Simulation summary

[r2SCAN+rVV10] monoclinic ZnBe4Se5 (20-1) [P21]: surface energy σ = 0.61 J m⁻²
[r2SCAN+rVV10] tetragonal ZnIn2SiP4 (100) [I-4]: surface energy σ = 1.16 J m⁻²
[r2SCAN] monoclinic AgSbSiO5 (22-1) [C2/c]: surface energy σ = 1.19 J m⁻²
[r2SCAN] hexagonal PdCu47Ge6 (0001) [P-6]: surface energy σ = 1.19 J m⁻²
[r2SCAN+U] majindeite (Mg2Mo3O8), (0001) face (remark: may be polar): surface energy σ = 1.36 J m⁻²
[r2SCAN+rVV10] tetragonal Sr2Pb2TeSe3 (101) [I4/mmm]: surface energy σ = 0.53 J m⁻²
[r2SCAN] monoclinic Ba3Al12S20 (30-1) [P21]: surface energy σ = 0.64 J m⁻²
[r2SCAN] orthorhombic Na4AgAsSe (001) [Imma]: surface energy σ = 0.46 J m⁻²
[r2SCAN+rVV10] monoclinic B2SO6 (001) [C2] (remark: may be polar): surface energy σ = 1.90 J m⁻²
[r2SCAN] tetragonal TiCoRh2 (101) [P4/mmm]: surface energy σ = 2.46 J m⁻²
[r2SCAN] Sr3PbGa2Ta2O12 [R-3], (10-11) surface, another cut: surface energy σ = 1.20 J m⁻²
[r2SCAN+U] tetragonal Sr3Fe2TiO8 (101) [P4/mmm]: surface energy σ = 1.09 J m⁻²
[r2SCAN+rVV10] Rb6Bi7Te14 [P-3m1], (01-13) surface: surface energy σ = 0.41 J m⁻²
[r2SCAN+rVV10] rhombohedral NbBe3 (01-12) [R-3m]: surface energy σ = 2.92 J m⁻²
[r2SCAN] SrIr2As2 [I4/mmm], (116) surface: surface energy σ = 0.76 J m⁻²
[r2SCAN] orthorhombic Cu6IrO8 (101) [Immm]: surface energy σ = 1.04 J m⁻²